Calculated properties

Q: What does HSE06 give for CuZrHf (space group P4/mmm, no. 123)?
A: The theoretical band gap is 0.00 eV.

Q: What does evGW0@r2SCAN give for Zn2CdHgS3Se (space group Pm) (-1.2% biaxial strain in the (001) plane)?
A: The theoretical band gap is 1.64 eV.

Q: What does r²SCAN give for Ta₂TiC₃ (space group C2/m, no. 12)?
A: The theoretical band gap is 0.00 eV.

Q: What does r2SCAN+rVV10 give for CaPt3B (space group P4mm)?
A: The theoretical band gap is 0.00 eV.

Q: What does optPBE-vdW give for AlZn₂NaTe₄ (space group I4̄2m, no. 121)?
A: The theoretical band gap is 1.09 eV.

Task: estimate the HISS result for ZnSiO3 (space group R3c).
Answer: theoretical band gap 7.28 eV

Q: What does HISS give for Ta₃Ge₅As (space group C2, no. 5)?
A: The theoretical band gap is 0.00 eV.

Task: estimate the GW (G₀W₀@r2SCAN) result for AlIn₂N₃ (space group I4̄m2, no. 119) ((001) biaxial strain, ε∥ = +1.5%, ε⊥ = 0).
Answer: theoretical band gap 1.28 eV

Task: estimate the PBEsol result for In₃ScZn₂O₈ (space group R3̄m, no. 166).
Answer: theoretical band gap 1.77 eV

Task: estimate the BLYP result for GaInScN₃ (space group P3m1, no. 156) (+0.75% strain applied along the [0001] axis).
Answer: theoretical band gap 1.46 eV

Q: What does r²SCAN give for kesterite ZnAg₂SiS₄ (in the Ag₂ZnGeS₄ lattice)?
A: The theoretical band gap is 2.00 eV.
When unstrained ZnAg2SiS4 (monoclinic, Pc) is measured, the band gap is 3.28 eV (direct).

Task: estimate the LDA result for NbHfSi (space group Ima2, no. 46).
Answer: theoretical band gap 0.00 eV